{"formula": "rhombohedral Zn3S2Se", "sg": "R3m", "case": "(0001) in-plane biaxial strain of +4.5%", "xc": "PBEsol+U", "strain energy per atom [meV atom⁻¹]": 33.24, "mean in-plane stress (negative in compression) [GPa]": 5.762}
{"formula": "CdAs2", "sg": "I4122", "case": "-1.5% biaxial strain in the (110) plane", "xc": "optPBE-vdW", "strain energy per atom [meV atom⁻¹]": 3.628, "mean in-plane stress (negative in compression) [GPa]": -1.390}
{"formula": "W", "sg": "Pm-3n", "case": "+1.5% biaxial strain in the (001) plane", "xc": "GFN1-xTB (tight binding)", "strain energy per atom [meV atom⁻¹]": 16.05, "mean in-plane stress (negative in compression) [GPa]": 9.176}
{"formula": "wurtzite CdS", "case": "uniaxially strained by +1.5% along [1-100]", "xc": "Stillinger-Weber (force field)", "strain energy per atom [meV atom⁻¹]": 1.804, "axial stress under uniaxial loading (tensile positive) [GPa]": 1.549}
{"formula": "tetragonal Ag2CuAsTe4", "sg": "I-4", "case": "(110) in-plane biaxial strain of +2%", "xc": "HISS", "strain energy per atom [meV atom⁻¹]": 5.510, "mean in-plane stress (negative in compression) [GPa]": 1.459}
{"formula": "tetragonal Si3GeSn2", "sg": "I-4m2", "case": "(001) in-plane biaxial strain of +1%", "xc": "DFT-r2SCAN", "strain energy per atom [meV atom⁻¹]": 1.821, "mean in-plane stress (negative in compression) [GPa]": 1.197}
{"formula": "rhombohedral Sb2Se2Te", "sg": "R3m", "case": "uniaxially strained by -2% along [0001]", "xc": "optB86b-vdW", "strain energy per atom [meV atom⁻¹]": 1.294, "axial stress under uniaxial loading (tensile positive) [GPa]": -0.705}
{"formula": "tetragonal SnSi5", "sg": "I-4m2", "case": "uniaxially strained by +1.5% along [001]", "xc": "DFT-PBEsol", "strain energy per atom [meV atom⁻¹]": 1.556, "axial stress under uniaxial loading (tensile positive) [GPa]": 1.561}
{"formula": "tetragonal LiLa2AuO2Se2", "sg": "P-4m2", "case": "(001) in-plane biaxial strain of +2.4%, no out-of-plane cell relaxation", "xc": "MACE-MPA-0 (machine-learned potential)", "strain energy per atom [meV atom⁻¹]": 12.02, "mean in-plane stress (negative in compression) [GPa]": 3.919}
{"formula": "tetragonal MgAg2SnS4", "sg": "P-42m", "case": "(001) in-plane biaxial strain of -3%", "xc": "PET-OMat-S (machine-learned potential)", "strain energy per atom [meV atom⁻¹]": 7.177, "mean in-plane stress (negative in compression) [GPa]": -1.609}
{"formula": "tetragonal Cs2ThBr5I", "sg": "I4mm", "case": "uniaxially strained by -1.6% along [100]", "xc": "DFT-PBEsol", "strain energy per atom [meV atom⁻¹]": 0.470, "axial stress under uniaxial loading (tensile positive) [GPa]": -0.245}
{"formula": "monoclinic ZrS2Br2", "sg": "C2/m", "case": "(001) in-plane biaxial strain of +2%", "xc": "BEEF-vdW", "strain energy per atom [meV atom⁻¹]": 4.818, "mean in-plane stress (negative in compression) [GPa]": 1.367}
{"formula": "trigonal In3BN3P", "sg": "P3m1", "case": "(11-20) in-plane biaxial strain of +2%, no out-of-plane cell relaxation", "xc": "AM05", "strain energy per atom [meV atom⁻¹]": 11.24, "mean in-plane stress (negative in compression) [GPa]": 6.078}
{"formula": "tetragonal ordered Mg0.5Zn0.5O", "sg": "P-4m2", "case": "(001) in-plane biaxial strain of +2%, no out-of-plane cell relaxation", "xc": "rigid-ion Morse (force field)", "strain energy per atom [meV atom⁻¹]": 7.851, "mean in-plane stress (negative in compression) [GPa]": 5.050}
{"formula": "hexagonal BaZnBO3F", "sg": "P-6", "case": "(11-20) in-plane biaxial strain of +2%", "xc": "PET-MAD-S 1.6 (machine-learned potential)", "strain energy per atom [meV atom⁻¹]": 4.350, "mean in-plane stress (negative in compression) [GPa]": 2.551}
{"formula": "rhombohedral ordered Sc0.6Al0.4N", "sg": "R-3m", "case": "(0001) in-plane biaxial strain of +3%, no out-of-plane cell relaxation", "xc": "DFT-r2SCAN", "strain energy per atom [meV atom⁻¹]": 31.99, "mean in-plane stress (negative in compression) [GPa]": 15.82}
{"formula": "B3N2P", "sg": "Imm2", "case": "+3.6% biaxial strain in the (100) plane", "xc": "SOGGA11", "strain energy per atom [meV atom⁻¹]": 42.22, "mean in-plane stress (negative in compression) [GPa]": 23.69}
{"formula": "MnP-type NiGe", "case": "(001) in-plane biaxial strain of -3%, no out-of-plane cell relaxation", "xc": "MACE-MPA-0 (machine-learned potential)", "strain energy per atom [meV atom⁻¹]": 26.09, "mean in-plane stress (negative in compression) [GPa]": -11.06}
{"formula": "monoclinic ordered Cu2Sn0.5Ge0.5S3", "sg": "Cm", "case": "(100) in-plane biaxial strain of +3%", "xc": "DFT-PBEsol", "strain energy per atom [meV atom⁻¹]": 15.68, "mean in-plane stress (negative in compression) [GPa]": 4.322}
{"formula": "delafossite PdCoO2", "case": "(10-10) in-plane biaxial strain of +1.6%, no out-of-plane cell relaxation", "xc": "PET-OMat-S (machine-learned potential)", "strain energy per atom [meV atom⁻¹]": 7.713, "mean in-plane stress (negative in compression) [GPa]": 7.215}
{"formula": "tetragonal Al3NAs2", "sg": "I-4m2", "case": "uniaxially strained by -0.75% along [110]", "xc": "AM05", "strain energy per atom [meV atom⁻¹]": 0.358, "axial stress under uniaxial loading (tensile positive) [GPa]": -0.849}
{"formula": "L12 MnNi3", "sg": "Pm-3m", "case": "(001) in-plane biaxial strain of -1.6%", "xc": "MACE-MPA-0 (machine-learned potential)", "strain energy per atom [meV atom⁻¹]": 5.601, "mean in-plane stress (negative in compression) [GPa]": -5.062}
{"formula": "Si4C3Ge", "sg": "P-43m", "case": "-1.5% biaxial strain in the (001) plane", "xc": "PBEsol+D3(BJ)", "strain energy per atom [meV atom⁻¹]": 5.693, "mean in-plane stress (negative in compression) [GPa]": -4.620}
{"formula": "tetragonal VSb2", "sg": "I4/mcm", "case": "(110) in-plane biaxial strain of -3%", "xc": "PET-OMat-S (machine-learned potential)", "strain energy per atom [meV atom⁻¹]": 24.23, "mean in-plane stress (negative in compression) [GPa]": -7.076}
{"formula": "tetragonal Cs2HfBr5I", "sg": "I4mm", "case": "uniaxially strained by -1% along [110]", "xc": "DFT-PBEsol", "strain energy per atom [meV atom⁻¹]": 0.133, "axial stress under uniaxial loading (tensile positive) [GPa]": -0.116}
{"formula": "L12 PtPd3", "sg": "Pm-3m", "case": "(001) in-plane biaxial strain of -2%", "xc": "PET-OMat-S (machine-learned potential)", "strain energy per atom [meV atom⁻¹]": 5.258, "mean in-plane stress (negative in compression) [GPa]": -2.954}
{"formula": "rhombohedral BaGa", "sg": "R-3m", "case": "uniaxially strained by -1.5% along [11-20]", "xc": "DFT-PBEsol", "strain energy per atom [meV atom⁻¹]": 0.774, "axial stress under uniaxial loading (tensile positive) [GPa]": -0.579}
{"formula": "monoclinic BaBiO3", "sg": "C2/m", "case": "+2% biaxial strain in the (001) plane, other dimensions held", "xc": "SevenNet-l3i5 (machine-learned potential)", "strain energy per atom [meV atom⁻¹]": 9.824, "mean in-plane stress (negative in compression) [GPa]": 4.395}
{"formula": "orthorhombic Ba2Tl2O5", "sg": "Ima2", "case": "(001) in-plane biaxial strain of -2.4%", "xc": "DFT-PBEsol", "strain energy per atom [meV atom⁻¹]": 9.107, "mean in-plane stress (negative in compression) [GPa]": -3.411}
{"formula": "CsC2O2", "sg": "C2/m", "case": "-2.4% uniaxial strain along [010]", "xc": "MACE-MPA-0 (machine-learned potential)", "strain energy per atom [meV atom⁻¹]": 1.059, "axial stress under uniaxial loading (tensile positive) [GPa]": -0.725}
{"formula": "Li4AgCl5", "sg": "R3m", "case": "+2% uniaxial strain along [1-100], other dimensions held", "xc": "r2SCAN+D4", "strain energy per atom [meV atom⁻¹]": 0.937, "axial stress under uniaxial loading (tensile positive) [GPa]": 0.700}
{"formula": "hexagonal ZnTe", "sg": "P6_3mc", "case": "+2.4% [11-20]/[0001] shear strain", "xc": "AM05", "strain energy per atom [meV atom⁻¹]": 0.873, "stress in shear [GPa]": 0.410}